Calculated properties

NbWC₂ in P6̄m2, neutral point defect Vac_{Nb}, 32-atom simulation cell by DFT (r2SCAN) -> density of states within about 0.4 eV of the Fermi level 0.215 states/eV per atom
HfZrGeSiO₈ in I4̄ by r2SCAN+rVV10 -> volume 10 Å³/atom
WMoSeTe₃ in P2₁/m, free-standing 2D crystal, 1 monolayer by HSE06@PBE -> computed smallest direct gap 1.613 eV
ScInGa₂O₆ in P3̄m1 by DFT-PBEsol -> computed band gap 2.1 eV
ordered Zr₀.₅Ti₀.₅Te₂ in P2/m, free-standing 2D crystal, 3-layer slab by DFT (LDA) -> work function 5.1 eV
In₂Sb₂Te₃Se₃, free-standing 2D crystal by LAK (remark: doubtful) -> ionization energy 5.2 eV
ZrTe2 in P-3m1 by PBE+D3(BJ) -> density of states within about 0.2 eV of the Fermi level 0.339 states/eV per atom, mean Fermi velocity 5.327 10⁵ m/s
InGaAl2O6 in R3 by DFT-PBEsol -> static permittivity 13
CuPt-ordered In₀.₅Ga₀.₅Sb by DFT-PBEsol -> energy of formation -0.1 eV/atom
(112̄0)-oriented InAl₂N₃ surface in P3m1, slab thickness = 4.9 Å by HSE06@PBE -> ionization energy 5.9 eV
hexagonal Ta5Si3 in P63/mcm, Mo substituting for Ta (8-fold site), 1 in 20 by revTPSS -> density of states within about 0.4 eV of the Fermi level 0.606 states/eV per atom
Si5Ge3 in P-43m by GFN1-xTB (tight binding) -> volume 23 Å³/atom
ordered In₀.₅Ga₀.₅Se in R3m, free-standing 2D crystal, 4-layer slab by BLYP+D3(BJ) (remark: doubtful) -> electron affinity 4.8 eV
HfZr2N3 in P-3m1, (10-10) surface, 5.5 Å film by DFT-PBEsol -> work function 3.8 eV
HfWO₄ in P4/mmm, point defect Y_{Hf}, 1 out of 4 by DFT (r2SCAN) -> density of states within about 0.4 eV of the Fermi level 0.517 states/eV per atom
MoSe2, sheet by HSE06@PBE -> ionization energy 5.4 eV
InGa₂N₃ in I4̄m2 by DFT-PBEsol -> lattice constant a 3.282 Å, lattice constant c 14.07 Å
TaN in P-62m, (10-10) surface, 12.0 Å film by PET-MAD-S 1.6 (machine-learned potential) -> surface energy 2.8 J/m2
GaSe, neutral point defect Ga_{Se} in a sheet, 36-atom simulation cell by DFT (LDA) (remark: doubtful) -> work function 5.1 eV
CoPtSi₂ in Pmc2₁ by DFT-PBE -> lattice constant a 3.395 Å, lattice constant b 5.961 Å, lattice constant c 5.324 Å
PdNiSi₂ in P4mm by DFT-PBEsol -> lattice constant a 3.220 Å, lattice constant c 4.899 Å, density 7.235 g/cm³, mean distance to the nearest neighbour 2.361 Å, shortest distance between two atoms 2.311 Å
bct In by MS2 -> computed band gap 0.0 eV; vs measured: band gap 0 eV (a metal, no gap)
ordered NbAs₀.₂₅P₀.₇₅ in Cm, neutral point defect Vac_{Nb} (site 2 of 4), 24-atom simulation cell by DFT-PBE -> density of states within about 0.4 eV of the Fermi level 0.522 states/eV per atom
ordered Ta₀.₅Nb₀.₅Ru₃ in C2/m, neutral point defect Vac_{Ru} (next to 1 Nb, 8 Ru and 3 Ta), 32 atoms per supercell, pure elements as reference by r2SCAN+SOC (remark: doubtful: it includes the strain energy of another functional's geometry) -> defect formation energy 2.3 eV